DFT results

1. bare (111) face of copper, RuO4 adsorbed on a full inhibitor layer of 1-octanethiol (bound by OctSH → C8H17S* + ½ H2; 6.1 per nm²), less one molecule per cell,, 1.48 nm² supercell: optB88-vdW//r2SCAN+rVV10 (remark: not checked against measurements) molecular adsorption energy (negative if bound) -2.65 eV
2. Ru(0001), with a full layer of H in fcc hollows, reaction RuCp2 → C10H9Ru* + H* (by C-H scission; RuCp2 = bis(cyclopentadienyl)ruthenium), 1.01 nm² cell, gas at 10 Pa: transition-state theory on rev-vdW-DF2//r2SCAN+rVV10 (remark: this method missed its lab check on sticking probabilities; another reaction may be faster; assumes that the H is carried off) log10 of the net rate per site in s⁻¹, ignoring competing reactions (150 °C) -10.1, log10 of the net rate per site in s⁻¹, ignoring competing reactions (250 °C) -8.1, log10 of the net rate per site in s⁻¹, ignoring competing reactions (350 °C) -6.7, log10 of the net rate per site in s⁻¹, ignoring competing reactions (450 °C) -5.7
3. Cl-terminated Si(100)-(2×1), one Cl per surface dimer atom, bis(ethylbenzene)molybdenum adsorbed, 1.18 nm² supercell: transition-state theory on HSE06-D3(BJ)//r2SCAN+rVV10 (remark: not checked against measurements; a structure isn't fully relaxed; an electron probably moves on adsorption; its electronic state is in doubt) Arrhenius activation energy of molecular desorption (250 °C) 0.93 eV, log10 of the rate constant of molecular desorption in s⁻¹ (150 °C) 7.0, log10 of the rate constant of molecular desorption in s⁻¹ (250 °C) 9.1, log10 of the rate constant of molecular desorption in s⁻¹ (350 °C) 10.6, log10 of the rate constant of molecular desorption in s⁻¹ (450 °C) 11.6
4. bare (110) face of molybdenum, reaction [C7H15F3NSi]* + MoCl5 → Cl* + [C7H15F3NSi]MoCl4* at a full inhibitor layer of (dimethylamino)dimethyl(3,3,3-trifluoropropyl)silane (bound by SiMe2(C2H4CF3)(NMe2) → SiC7H15NF3* + ½ H2; 2.0 per nm²), 1.54 nm² supercell: rev-vdW-DF2//r2SCAN+rVV10 (remark: not checked against measurements) reaction energy (from the separated reactants to the adsorbed products) -3.97 eV
5. hydroxylated wz-ZnO(0001) slab with a bridging OH surface density of 5.6 nm⁻², reaction MoCl5 → MoCl4* + Cl* at a full inhibitor layer of aniline (bound by aniline + OH* → C6H6N* + H2O; 4.9 per nm²), 1.44 nm² supercell: HSE06-D3(BJ)//r2SCAN+rVV10 (remark: not checked against measurements; a structure isn't fully relaxed; from a constrained structure, not a true saddle; the adsorbed precursor is ionized, so this holds only at about one per cell; the polar slab has an unscreened field) activation barrier (from the adsorbed state) 7.35 eV
6. clean (010) surface of orthorhombic NiSi (Pnma, b < a and b < c), reaction [C4H9S]* + Ru(tmm)(CO)3 → [C4H9S]Ru(tmm)(CO)2* + CO (Ru(tmm)(CO)3 = tricarbonyl(trimethylenemethane)ruthenium) at a full inhibitor layer of butanethiol (bound by BuSH → C4H9S* + H*; 4.4 per nm²), less one molecule per cell,, 1.13 nm² supercell, gas pressure 10 Pa: transition-state theory on optB88-vdW//r2SCAN+rVV10 (remark: not checked against measurements; a spectator ligand has slipped on or left its metal; from a constrained structure, not a true saddle; other bonds change too; the product can fall back, so it assumes a further step that takes 1 s; the products lie above the transition state; the reference layer relaxed to a lower form; the slab has a lower form; with estimated vibrations) log10 of the net rate per site in s⁻¹, ignoring competing reactions (150 °C) -26.9, log10 of the net rate per site in s⁻¹, ignoring competing reactions (250 °C) -24.4, log10 of the net rate per site in s⁻¹, ignoring competing reactions (350 °C) -20.6
7. β-phase Si3N4(0001) covered by 6.0 OH and 6.0 NH per nm², reaction O-H* + Si(nPr)(OMe)3 → O-Si(nPr)(OMe)2* + MeOH (Si(nPr)(OMe)3 = trimethoxy(propyl)silane), 1.50 nm² supercell: ωB97M-V//r2SCAN+rVV10 (remark: r2SCAN+rVV10 missed its lab check on barriers; a lower path may exist; the slab has a lower form) activation barrier (from the adsorbed state) 1.23 eV, transition-state energy (relative to the separated reactants) 0.11 eV
8. wurtzite-type CoO(0001) surface with a bridging OH coverage of 5.7 nm⁻² (model of the native oxide of Co), reaction Ru(tmm)(CO)3 → Ru(tmm)(CO)2* + CO (Ru(tmm)(CO)3 = tricarbonyl(trimethylenemethane)ruthenium) at a full inhibitor layer of (dimethylamino)trimethylsilane (bound by SiMe3(NMe2) + H* → SiC3H9* + C2H7N; 2.8 per nm²), less one molecule per cell,, 1.40 nm² supercell, gas pressure 10 Pa: transition-state theory on r2SCAN+rVV10 (remark: not checked against measurements; with estimated vibrations) log10 of the prefactor of the reaction from the adsorbed state in s⁻¹ (250 °C) 13.0, log10 of the rate constant of the reaction from the adsorbed state in s⁻¹ (250 °C) -4.5